When the elementary step SiHCl₃* → SiCl₃* + H* on the Si termination of TaSi₂(101̄2) at 7.9 nm⁻² Cl precoverage (simulation cell of 1.53 nm² in the surface plane) is calculated with RPBE//rev-vdW-DF2 (remark: the surface itself rearranges; the layer rearranges into a lower form than its reference; counts from the reactant's rearranged layer; the top may be too high, as its layer is in a higher form than the reactant's; may include a further rebuilding of the surface; the reactant is unbound in this method, so this means little), the reaction barrier measured from the adsorbed reactant is 2.59 eV.
We ran rev-vdW-DF2 on H atom transfer from adsorbed CH₃CHCH₂ to the Al-terminated NiAl(100) surface, leaving CH₃CHCH* (remark: this method missed its lab check) and found that its reaction barrier measured from the adsorbed reactant is 1.22 eV and its ETS relative to the gas-phase reactant is -0.48 eV.
We ran r2SCAN+rVV10//rev-vdW-DF2 on the reaction SiHBr2* → SiHBr* + Br* on Si-terminated Mo5Si3(110) (remark: the same calculation in rev-vdW-DF2 missed its lab check) and found that its reaction barrier measured from the adsorbed reactant is 0.86 eV.
We ran rev-vdW-DF2 on the reaction Ti(CH3)Cp2* → Ti(CH3)(Cp)* + (Cp)* on Si/Ti-terminated C54-TiSi2(131) (axes a < b < c) (remark: this method missed its lab check; an adsorbate's ring lies on the surface, and has nearly left its metal) and found that its reaction barrier measured from the adsorbed reactant is 0.17 eV.
When the reaction Al(Me-amd)I* → AlI* + Me-amd* on Al/Cu-terminated η2-CuAl(001) (axes b < c < a) (Me-amd: N,N'-dimethylacetamidinate) is calculated with RPBE//rev-vdW-DF2 (remark: the saddle has no imaginary mode on a rigid slab), the reaction barrier measured from the adsorbed reactant is 0.73 eV.
We ran optB88-vdW//rev-vdW-DF2 on the reaction Ru(dmbd)(CO)2* → Ru(CO)2* + dmbd* on Al/Ru-terminated RuAl(110) (dmbd: 2,3-dimethylbutadiene) (remark: the same calculation in rev-vdW-DF2 missed its lab check; the saddle is mainly another motion than the bond's breaking) and found that its reaction barrier measured from the adsorbed reactant is 1.06 eV.
We ran optB88-vdW//rev-vdW-DF2 on Hf(HI)(NH)I₃(a) → Hf(NH)I₃(a) + HI(a), HfN(100), Hf/N termination (remark: the same calculation in rev-vdW-DF2 missed its lab check; freeing the products takes more than this barrier; a reactant or product has no intact minimum) and found that its reaction barrier measured from the adsorbed reactant is 0.19 eV.
We ran rev-vdW-DF2 on the reaction MoCp(CO)2(NO)* → MoCp(CO)2* + NO* on Mo(321) precovered with 10.8 O per nm² (simulation cell of 1.67 nm² in the surface plane) (remark: this method missed its lab check on clean surfaces' barriers) and found that its reaction barrier measured from the adsorbed reactant is 0.72 eV and its ETS relative to the gas-phase reactant is -2.40 eV.
We ran optB88-vdW//rev-vdW-DF2 on the SiH₂I₂* → SiHI₂* + H* step on Si-terminated NiSi₂(111) at a PF₃ precoverage of 1.7 nm⁻² (simulation cell of 1.15 nm² in the surface plane) (remark: the same calculation in rev-vdW-DF2 missed its lab check on clean surfaces' barriers; an adsorbed state may be short-lived) and found that its reaction barrier measured from the adsorbed reactant is 0.67 eV and its activation barrier for the back reaction starting from separately adsorbed products is 1.68 eV.
We ran RPBE//rev-vdW-DF2 on splitting of CH₃OH* into co-products CH₃* and OH* on the (100) face of rhodium and found that its reaction barrier measured from the adsorbed reactant is 1.61 eV and its ETS relative to the gas-phase reactant is 1.53 eV.
We ran rev-vdW-DF2 on the reaction SiClCH3* → CH3* + SiCl* on Co/Si-terminated CoSi2(110) (remark: this method missed its lab check) and found that its reaction barrier measured from the adsorbed reactant is 0.93 eV.
When the reaction Mo(N(CH3)2)4(NH3)* → Mo(N(CH3)2)3(NH3)* + N(CH3)2* on Mo/N-terminated β-Mo2N(001) is calculated with optB88-vdW//rev-vdW-DF2 (remark: the same calculation in rev-vdW-DF2 missed its lab check; only an estimate, as no saddle converged), the reaction barrier measured from the adsorbed reactant is 0.22 eV.